First-principles data

According to DFT (PBEsol), cubic KRe2S6 (Fd-3m, No. 227) (at 8 gigapascals) has a density of electronic states g(E) within roughly 0.4 eV on either side of the Fermi level of 0.787 states/eV per atom.
According to WC, Zr3CN2 (C2/m) (C2/m order with 44% unlike pairs) has a density of electronic states g(E) within roughly 0.4 eV on either side of the Fermi level of 0.286 states/eV per atom.
According to DFT (PBE), cubic Ni3Al7 (Im-3m, No. 229) (remark: doubtful) has a density of electronic states g(E) within roughly 0.4 eV on either side of the Fermi level of 0.247 states/eV per atom.
At the DFT (PBEsol) level, rhombohedral W2MoN3 (R3, No. 146) shows a density of electronic states g(E) within roughly 0.4 eV on either side of the Fermi level of 0.659 states/eV per atom.
At the DFT (PBE) level, orthorhombic Ti10Ge5Si (Amm2, No. 38) (+2% (100) biaxial strain) shows a density of electronic states g(E) within roughly 0.4 eV on either side of the Fermi level of 0.713 states/eV per atom.
At the DFT (PBEsol) level, pyrite-type silicon diphosphide (Pa-3, No. 205) shows a density of electronic states g(E) within roughly 0.4 eV on either side of the Fermi level of 0.128 states/eV per atom.
According to DFT (PBE), Cd2Sn2S2TeSe (Pmm2) (on the lattice of Pb2Sn2S2TeSe) (remark: doubtful) has a density of electronic states g(E) within roughly 0.4 eV on either side of the Fermi level of 0.237 states/eV per atom.
At the DFT (PBEsol) level, TiTa2NbO8 (Immm) (remark: doubtful: the cell isn't fully relaxed) shows a density of electronic states g(E) within roughly 0.4 eV on either side of the Fermi level of 0.524 states/eV per atom.
At the DFT (PBEsol) level, hexagonal Y3Ni13B2 (P6/mmm, No. 191) (+1% (0001) biaxial strain) shows a density of electronic states g(E) within roughly 0.4 eV on either side of the Fermi level of 0.795 states/eV per atom, a spin polarization around the Fermi energy of -12.77 %, a largest local spin magnetic moment μ_spin of 0.211 μ_B, an energy relative to the unstrained structure of 2.254 meV per atom and a mean biaxial stress (tension positive) of 2.951 GPa.
At the GFN1-xTB (tight binding) level, Si6CGe5 (P3m1) (-0.8% biaxial strain in the (0001) plane) shows a density of electronic states g(E) within roughly 0.4 eV on either side of the Fermi level of 0.098 states/eV per atom, an energy relative to the unstrained structure of 1.689 meV per atom and a mean biaxial stress (tension positive) of -1.571 GPa.
According to DFT-LDA, orthorhombic Mo3ReS8 (Imm2, No. 44) (+1% (001) biaxial strain) has a density of electronic states g(E) within roughly 0.4 eV on either side of the Fermi level of 0.240 states/eV per atom, an energy relative to the unstrained structure of 1.567 meV per atom and a mean biaxial stress (tension positive) of 1.389 GPa.
According to AM05, HfNbN2 (P2/m) has a density of electronic states g(E) within roughly 0.4 eV on either side of the Fermi level of 0.428 states/eV per atom.
At the DFT (PBEsol) level, tetragonal Hf2ZrNbO8 (P-4m2, No. 115) (-0.5% (110) biaxial strain) (remark: doubtful) shows a density of electronic states g(E) within roughly 0.4 eV on either side of the Fermi level of 0.259 states/eV per atom.
According to WC, WTi2VO8 (Pmmm) (-1.5% uniaxial strain along [100]) has a density of electronic states g(E) within roughly 0.4 eV on either side of the Fermi level of 0.482 states/eV per atom, a spin polarization around the Fermi energy of 47.21 % and a largest local spin magnetic moment μ_spin of 1.124 μ_B.
At the DFT (PBEsol) level, monoclinic Ni8Ge3Si5 (Pm, No. 6) (-0.75% (001) biaxial strain) shows a density of electronic states g(E) within roughly 0.4 eV on either side of the Fermi level of 0.286 states/eV per atom, an energy relative to the unstrained structure of 1.396 meV per atom and a mean biaxial stress (tension positive) of -2.288 GPa.
At the DFT-LDA level, orthorhombic Te3MoO12 (Pmm2, No. 25) shows a density of electronic states g(E) within roughly 0.4 eV on either side of the Fermi level of 0.193 states/eV per atom.